HSE06 predicts that a (100)-oriented slab of NiYSiN (~7 Å thick, indexed on the ordered crystal's axes, outermost Ni replaced by Fe) has a net magnetization of 0.25 μB/atom.
LDA gives a magnesium substitutional on indium in InCu<sub>2</sub>Ca<sub>5</sub> (Fmmm) (1-in-4 replacement) a DOS within ~0.4 eV of E<sub>F</sub> of 0.707 states/eV per atom.
r2SCAN gives Hf substituting for V (next to 2 Ti, 3 V and 9 W) in Ti2V5W5 (P3m1) (1 in 15) a DOS within ~0.4 eV of E<sub>F</sub> of 1.136 states/eV per atom.
PBEsol gives a neutral calcium self-interstitial in Ag<sub>16</sub>Ca<sub>6</sub>N (Im-3m) (vs. pure elements, 46 atoms/cell) a defect formation energy of 2.36 eV.
optPBE-vdW gives a copper substitutional on palladium (next to 6 Au and 6 Pd) in Au<sub>6</sub>Pd<sub>5</sub> (C2/m) (1-in-15 replacement) (remark: doubtful: it includes the strain energy of another functional's geometry) a substitutional energy of -0.13 eV.
HISS predicts that the (100) surface of Fe8Pt (I4/mmm) (8.6 Å film) has a DOS within ~0.2 eV of E<sub>F</sub> of 0.249 states/eV per atom, a degree of spin polarisation around E<sub>F</sub> of -12.84 % and a maximum site-projected spin moment of 3.363 Bohr magnetons.
PBEsol predicts that In<sub>3</sub>Y<sub>6</sub>O<sub>2</sub> (I4/mmm) has a stiffness matrix element C33 of 107.5 GPa, a stiffness matrix element C44 of 23.78 GPa, a ν<sub>H</sub> of 0.305, a speed of sound (longitudinal, polycrystalline) of 4.450 km s⁻¹, an isotropic aggregate V<sub>S</sub> of 2.356 km s⁻¹ and an elastic Debye temperature θ<sub>D</sub> of 272.6 K.
N12 predicts that a (100)-oriented CuPtSrAs<sub>2</sub> surface (P4/nmm) (8.7 Å thick layer) has a work function Φ of 3.59 eV.